DFT results

Within G₀W₀@r2SCAN, before the exciton, SnNbO3F (space group Pna21, No. 33) is found to have a calculated G0W0 band gap without excitonic effects of 4.99 eV. Within G₀W₀@r2SCAN, before the exciton, GeSiS4 (space group I-4) is found to have a calculated G0W0 band gap without excitonic effects of 4.18 eV. Within G₀W₀@r2SCAN, before the exciton, MgSiF6 (space group Pn-3) is found to have a calculated G0W0 band gap without excitonic effects of 13.63 eV. C10N2SeF6 (space group P21, No. 4) was studied in G₀W₀@r2SCAN, before the exciton, where its calculated G0W0 band gap without excitonic effects equals 3.83 eV. Within G₀W₀@r2SCAN, before the exciton, strontium tetraborate (SrB4O7) (space group P21212, No. 18) is found to have a calculated G0W0 band gap without excitonic effects of 10.80 eV. Within G₀W₀@r2SCAN, before the exciton, CsBC2O6 (space group I-42d, No. 122) is found to have a calculated G0W0 band gap without excitonic effects of 8.98 eV. Within G₀W₀@r2SCAN, before the exciton, RbNbO3 (space group P4mm) is found to have a calculated G0W0 band gap without excitonic effects of 3.43 eV. Within G₀W₀@r2SCAN, before the exciton, InGaS3 (space group Pnnm, No. 58) is found to have a calculated G0W0 band gap without excitonic effects of 3.02 eV. Within G₀W₀@r2SCAN, before the exciton, Al4Nb3O13F (space group P3, No. 143) is found to have a calculated G0W0 band gap without excitonic effects of 5.46 eV. BeB2O4 (space group Pc, No. 7) was studied in G₀W₀@r2SCAN, before the exciton, where its calculated G0W0 band gap without excitonic effects equals 11.88 eV. Ac2NI3 (space group C2/m, No. 12) was studied in G₀W₀@r2SCAN, before the exciton, where its calculated G0W0 band gap without excitonic effects equals 2.38 eV. LiScGeS4 (space group Pnma) was studied in G₀W₀@r2SCAN, before the exciton, where its calculated G0W0 band gap without excitonic effects equals 2.88 eV.